* IrTa7Nb7ReO40 [Cm]: r²SCANh computed bandgap 1.59 eV
* V2WRu [Fm-3m], face: (1 0 0): PBEsol, with faces that a learned potential relaxed and DFT didn't E_f (5 nm NP, from slabs relaxed by MLIP, not DFT) 0.183 eV/atom